MACE-MPA-0 (machine-learned potential) run on Lu1 Mn2 Si2 in No. 139 finished: volume = 15.2 Å^3/atom
DFT (PBE) run on HfZrCN in P3m1 finished: volume = 12.8 Å^3/atom
Stillinger-Weber (force field) run on ordered ZnSe0.5Te0.5 in No. 156 finished: volume = 25.6 Å^3/atom
MACE-MPA-0 (machine-learned potential) run on C2 W1 Zr1 in No. 25, -3% uniaxial deformation along [001] finished: volume = 11.5 Å^3/atom
DFT (PBEsol) run on Cu7 Ni1 in No. 225, (001)-plane biaxial strain: -1.6% finished: volume = 11.1 Å^3/atom
vdW-DF-cx run on Ag2Cd in I4/mmm, -1.5% biaxial strain in the (001) plane finished: volume = 17.8 Å^3/atom
DFT (PBE) run on Co1 Ni3 Si4 in No. 6 finished: volume = 12.2 Å^3/atom
rVV10 run on ordered Sn0.2Ge0.8Se0.2Te0.8 in No. 160, (0001)-plane biaxial strain: +2.4% finished: volume = 30.0 Å^3/atom